First-principles data

According to PBE0, RbF2 (I4/mmm, tetragonal) has a theoretical E_g of 5.32 eV. At the r²SCAN+U level, CuCoF6 (C2/m) shows a theoretical E_g of 1.49 eV.